Formula & System & Theory & Remark & Result \\
\hline
dimerized Ge(100)-(2×1) slab with one Ge–OH and one Ge–H bond per dimer (all Ge–OH on the same side of the row) & band of the bend of OH bonded to Ge (2 modes per cell) at the reacting site after the step O-H* + MoO2Cl2 → O-MoO2Cl* + HCl, lateral cell size 1.3 nm² & r²SCAN+rVV10 & the product may have lower forms & lowest harmonic frequency in the band 902 cm^-1; ν̃_harm of the band's highest-wavenumber component 930 cm^-1; ω$_{harm}$ for an E-field along the surface normal 902 cm^-1; harmonic vibrational frequency (E ∥ surface) 917 cm^-1 \\
otherwise H-covered Si(110) & band of the rock of GeH3 bonded to Ge (2 modes per cell) at the reacting site before the step GeH3* → GeH* + H2(g) (at two bonded surface atoms (Ge-GeH3 and Ge-H)), 1.3 nm² cell & r²SCAN+rVV10 & - & lowest harmonic frequency in the band 466 cm^-1; ν̃_harm of the band's highest-wavenumber component 477 cm^-1 \\
β-Si$_{3}$N$_{4}$(0001) (NH$_{2}$: 6.0 nm⁻², NH: 6.0 nm⁻²) & band of the scissor of NH2 bonded to Si (3 modes per cell) at the reacting site after the step N-H* + SiMe3(NMe2) → N-SiMe2(NMe2)* + CH4, lateral cell size 1.5 nm² & r²SCAN+rVV10 & such values missed their lab check in r2SCAN+rVV10; the product may have lower forms & lowest harmonic frequency in the band 1525 cm^-1; ν̃_harm of the band's highest-wavenumber component 1536 cm^-1 \\
NH$_{2}$-functionalized (101) face of α-cristobalite SiO$_{2}$ (4.9 groups/nm²) & band of the antisymmetric C-H stretch of CH3 bonded to N (the lower in wavenumber of 2 such; 3 modes per cell) at the reacting site after the step N-H* + Hf(NEtMe)4 → N-Hf(NEtMe)3* + HNEtMe, lateral cell size 1.6 nm² & r²SCAN+rVV10 & such values missed their lab check in r2SCAN+rVV10; one of several forms of this termination; the product may have lower forms & lowest harmonic frequency in the band 2959 cm^-1; ν̃_harm of the band's highest-wavenumber component 2972 cm^-1; ω$_{harm}$ for an E-field along the surface normal 2969 cm^-1; harmonic vibrational frequency (E ∥ surface) 2964 cm^-1 \\
(2×1)-reconstructed Si$_{0.25}$Ge$_{0.75}$(001) surface terminated with hydrogen except at the reaction site & band of the antisymmetric Si-H stretch of SiH3 bonded to Si (4 modes per cell) at the reacting site after the step Si2H6(g) → SiH3* + SiH3* (at the two atoms of one dimer (bare Si and bare Si)), lateral cell size 2.5 nm² & r²SCAN+rVV10 & the product may have lower forms & lowest harmonic frequency in the band 2205 cm^-1; ν̃_harm of the band's highest-wavenumber component 2211 cm^-1 \\
(0001)-oriented α-Al$_{2}$O$_{3}$ with a hydroxylated surface (15.3 bridging OH sites/nm²) & band of the bend of OH bonded to two Al and Hf (the 3rd highest in wavenumber of 3 such; 2 modes per cell) at the reacting site after the step O-H* + Hf(OMe)4 → O-Hf(OMe)3* + MeOH, lateral cell size 1.4 nm² & r²SCAN+rVV10 & such values missed their lab check in r2SCAN+rVV10; the product may have lower forms; less sure, as it couples to atoms that were held & lowest harmonic frequency in the band 816 cm^-1; ν̃_harm of the band's highest-wavenumber component 837 cm^-1; ω$_{harm}$ for an E-field along the surface normal 832 cm^-1; harmonic vibrational frequency (E ∥ surface) 823 cm^-1 \\
hydroxylated monoclinic HfO2(001), with 7.6 bridging OH per nm² & band of the bend of OH bonded to two Hf (the 3rd highest in wavenumber of 3 such; 2 modes per cell) at the reacting site after the step O-H* + SiMe3(NMe2) → O-SiMe3* + HNMe2, 1.1 nm² cell & r²SCAN+rVV10 & such values missed their lab check in r2SCAN+rVV10; the product may have lower forms & lowest harmonic frequency in the band 700 cm^-1; ν̃_harm of the band's highest-wavenumber component 717 cm^-1 \\